Zn(C2H5)* + H* → Zn* + C2H6* on the Mo(110) surface; optB88-vdW//rev-vdW-DF2 (remark: this method puts whole depositions too far uphill); reaction energy (each species adsorbed separately): -0.06 eV
reaction Ru(Me-amd)(CO)* → Ru(CO)* + Me-amd* on Ru(0001) precovered with 9.8 O per nm², 1.02 nm² cell, Me-amd: N,N'-dimethylacetamidinate; rev-vdW-DF2 (remark: this method puts whole depositions too far uphill); reaction energy (each species adsorbed separately): 0.05 eV
methylated a-SiO2 representing SiOCH, with surface densities of 2.8 nm⁻² for Si-CH3 and 1.4 nm⁻² for OH, reaction O-H* + Ru(cymene)(chd) → O-Ru(cymene)(chd·H)* (Ru(cymene)(chd) = (1,3-cyclohexadiene)(p-cymene)ruthenium) at a full inhibitor layer of bis(dimethylamino)dimethylsilane (bound by SiMe2(NMe2)2 + H* → SiC4H12N* + C2H7N; 0.7 per nm²), A = 1.45 nm² per cell; r²SCAN+rVV10 (remark: not checked against measurements; one patch of a glass that a learned potential made; the slab may have a lower form); reaction energy (from the separated reactants to the adsorbed products): -0.44 eV